Calculated properties

compound	symmetry	case	functional	remark	result
CrLiNa2H6	#225	-	r²SCAN with spin–orbit coupling	-	MAE per unit volume 0.0084 MJ/m³; magnetocrystalline anisotropy energy 0.0051 meV per magnetic atom
BaPdS2O8	#12	H interstitial	r²SCAN with HSE06 band edges	-	E_CBM - E(0/-) 0.14 eV
NbP(001) (I4_1md)/ErSb(100) (Fm-3m) interface	-	-	r²SCAN+rVV10	the work of separation and contact potential missed their lab checks	work of separation 0.92 J/m²; V_CPD 0.46 eV
AgHf2	#139	neutral Hf monovacancy, Hf-rich limit	r²SCAN	ends as Ag on Hf's site beside a vacancy of Ag	net moment change 0.0 μB